First-principles data

La4Ir2Se [R-3m] / r²SCAN+rVV10 / ε_2^inter(3 eV) 13 / ε_2^inter(5 eV) 8.5
Au₂SnZn₈ [C2/m] / r²SCAN / ε_2^inter(3 eV) 5.1 / ε_2^inter(5 eV) 2.5
TaAl12 [Im-3] / r²SCAN / ε_2^inter(3 eV) 20 / ε_2^inter(5 eV) 5.7
Li3Au [Fm-3m] / r²SCAN / ε_2^inter(0.5 eV) 22 / ε_2^inter(0.75 eV) 50 / ε_2^inter(1 eV) 57 / ε_2^inter(1.25 eV) 25 / ε_2^inter(1.5 eV) 13 / ε_2^inter(2 eV) 3.5